Calculated properties

wurtzite gallium mononitride, defect pair of Fe at the Ga position and Be at the Ga position, most stable geometry for each charge state / hybrid DFT (HSE06) (remark: its two charges lie on unlike sites or axes; a charge isn't stable at this strain; not checked against measurements) / transition level above the valence band top at +2% biaxial strain in the (001) plane (+1/0): -0.304 eV / transition level above the valence band top at +1% strain under uniaxial stress along [100] in the most favourable orientation (+1/0): -0.036 eV